Simulation summary

LDA predicts that Li2SrSnTe3Se (Cm) has an energy of mixing from Li2SrSnSe4 and Li2SrSnTe4 in the I-42m structure of 7.646 meV/atom.